| Compound | Symmetry | Case | Functional | Remark | Surface energy [J/m2] |
|---|---|---|---|---|---|
| CoNiCu | P4mm | (110) surface, 6.9 Å film | MACE-MPA-0 (machine-learned potential) | - | 2.05 |
| Cr3N | P6322 | (11-20) surface, 9.2 Å film | r2SCAN meta-GGA | - | 3.00 |
| WVO<sub>4</sub>(0 1 0) surface | Pbcn | t<sub>film</sub> = 11.0 Å | MACE-MPA-0 (machine-learned potential) | not the ground state | 1.27 |
| MgV<sub>2</sub>Rh<sub>3</sub>(1 0 1) surface | P4/mmm | t<sub>film</sub> = 10.9 Å | optB88-vdW | doubtful: it includes the strain energy of another functional's geometry | 2.11 |
| YbAu<sub>2</sub>Si<sub>2</sub>(1 0 0) surface | I4/mmm | t<sub>film</sub> = 6.4 Å | HSE03 | doubtful: it includes the strain energy of another functional's geometry | 1.04 |
| TiNi<sub>2</sub>Si<sub>6</sub>(10-10) surface | P-3m1 | t<sub>film</sub> = 12.8 Å | vdW-DF | doubtful: it includes the strain energy of another functional's geometry | 1.14 |
| Mn2Bi3 | R-3c | (0001) surface, 8.7 Å film | HSE06 hybrid DFT | doubtful: it includes the strain energy of another functional's geometry | 0.70 |
| ScCoBN(1 0 0) surface | P4/nmm | t<sub>film</sub> = 4.9 Å | HSE06 hybrid DFT | doubtful: it includes the strain energy of another functional's geometry | 2.64 |
| In<sub>2</sub>Sn<sub>5</sub>(1 0 0) surface | Immm | t<sub>film</sub> = 6.7 Å | HSE06 hybrid DFT | doubtful: it includes the strain energy of another functional's geometry | 0.26 |
| Sr<sub>3</sub>Ga<sub>4</sub>(0 1 0) surface | Immm | t<sub>film</sub> = 9.4 Å | r2SCAN meta-GGA | - | 0.82 |
| Hf<sub>3</sub>RhCo<sub>2</sub>Al<sub>3</sub>(10-10) surface | P-62m | t<sub>film</sub> = 17.8 Å | DFT-LDA | doubtful: it includes the strain energy of another functional's geometry | 2.40 |
| Ti<sub>2</sub>Co<sub>2</sub>Al(1 0 0) surface | P4/mbm | t<sub>film</sub> = 6.8 Å | r2SCAN meta-GGA | - | 2.41 |
| ZrPtZnIn | F-43m | (110) surface, 6.9 Å film | HSE06 hybrid DFT | doubtful: it includes the strain energy of another functional's geometry | 1.12 |
| SrCa<sub>2</sub>Ir(0 0 1) surface | Cmcm | t<sub>film</sub> = 13.8 Å | DFT (PBEsol) | - | 0.51 |
| Rb<sub>2</sub>TeCl<sub>2</sub>Br<sub>4</sub>(1 0 1) surface | I4/m | t<sub>film</sub> = 18.3 Å | r2SCAN meta-GGA | doubtful: the cells may differ in a second way, such as a distortion that only some of them made, so their differences needn't come from the stated change | 0.06 |
| CaNi<sub>2</sub>Ga(10-10) surface | P6<sub>3</sub>/mmc | t<sub>film</sub> = 10.6 Å | MACE-MPA-0 (machine-learned potential) | - | 1.41 |
| YAlN2 | Pna21 | (010) surface, 10.5 Å film | r²SCAN+D3(BJ)-ATM | - | 1.72 |
| Pd<sub>3</sub>NiSb<sub>8</sub>(0001) surface | R-3 | t<sub>film</sub> = 3.7 Å | HSE06 hybrid DFT | doubtful: it includes the strain energy of another functional's geometry | 0.43 |
| Ba4AuAg2 | C2/m | (110) surface, 13.8 Å film | r²SCAN+SOC | doubtful: it includes the strain energy of another functional's geometry | 0.51 |
| SrMgAu5 | I-4m2 | (100) surface, 10.7 Å film | r²SCAN+SOC | doubtful: it includes the strain energy of another functional's geometry | 1.02 |
| calcium stannate(11-20) surface | R-3 | t<sub>film</sub> = 11.0 Å | MACE-MPA-0 (machine-learned potential) | - | 1.14 |
| La3Au2Si4 | C2/m | (110) surface, 7.9 Å film | DFT-LDA | doubtful: it includes the strain energy of another functional's geometry | 1.30 |
| Sc<sub>3</sub>PdNi<sub>2</sub>(1 1 0) surface | P4/mmm | t<sub>film</sub> = 9.0 Å | HSE06 hybrid DFT | doubtful: it includes the strain energy of another functional's geometry | 1.28 |
| YZnSn2 | P4/nmm | (100) surface, 8.6 Å film | HSEsol | doubtful: it includes the strain energy of another functional's geometry | 1.03 |
| Ir<sub>3</sub>Cu<sub>2</sub>(10-11) surface | R-3m | t<sub>film</sub> = 9.2 Å | r²SCAN+SOC | doubtful: it includes the strain energy of another functional's geometry | 2.56 |
| Sr<sub>2</sub>ZnNAs(1 0 0) surface | P2<sub>1</sub>/m | t<sub>film</sub> = 13.0 Å | PBEsol+U | doubtful: it includes the strain energy of another functional's geometry | 0.63 |
| PbSnSSe(0 1 0) surface | Cm | t<sub>film</sub> = 6.3 Å | DFT (PBEsol) | - | 0.47 |
| BaCaPt(1 0 1) surface | P4/nmm | t<sub>film</sub> = 12.2 Å | DFT (PBEsol) | - | 0.68 |
| PtNiF<sub>2</sub>(11-20) surface | R-3m | t<sub>film</sub> = 8.4 Å | r2SCAN meta-GGA | - | 0.69 |
| Ru<sub>2</sub>Al<sub>3</sub>(1 1 0) surface | I4/mmm | t<sub>film</sub> = 4.3 Å | DFT (PBEsol) | - | 2.33 |
| AgCuAl<sub>2</sub>Se<sub>4</sub>(1 0 0) surface | I-42m | t<sub>film</sub> = 8.4 Å | DFT (PBEsol) | - | 0.97 |
| AlB<sub>3</sub>As<sub>4</sub>(11-20) surface | R3m | t<sub>film</sub> = 7.0 Å | SG4 | doubtful: it includes the strain energy of another functional's geometry | 0.97 |